Simulation summary

r2SCAN+rVV10 gives the etch step (*C)3CH + CF3(g) → (*C)3C• + CHF3(g) (CF3• taking H) on diamond(111) surface with a full monolayer of H, one per top C atom (A_cell = 0.88 nm²) (remark: charges from the smooth valence density) a Bader charge of the reacting H atom at the transition state of 0.14 e.